Within a dielectric-dependent hybrid with spin–orbit coupling, the interface of β-Al0.25In0.25Ga1.5O3 with β-Al0.75In0.5Ga0.75O3, pseudomorphic on β-Al0.25In0.25Ga1.5O3(−201) (remark: this method failed a lab check: barrier for holes) is found to have a hole barrier from the first layer into the second of -0.131 eV.
AgTaO3/BaTiO3 on BaTiO3(001) was studied in a dielectric-dependent hybrid with spin–orbit coupling, where its hole barrier from the first layer into the second equals 0.299 eV, its calculated first layer's gap equals 3.227 eV and its calculated second layer's gap equals 3.187 eV.
the interface of MgZnO (Mg content 37.5%) with zinc oxide, pseudomorphic on GaN(0001) was studied in HSE06 with spin–orbit coupling (remark: this method failed a lab check: barrier for holes), where its hole barrier from the first layer into the second equals -0.364 eV.
the interface of β-(In0.125Ga0.875)2O3 with β-(In0.25Ga0.75)2O3, pseudomorphic on β-(In0.25Ga0.75)2O3(−201) was studied in a dielectric-dependent hybrid with spin–orbit coupling (remark: this method failed a lab check: barrier for holes), where its hole barrier from the first layer into the second equals -0.119 eV.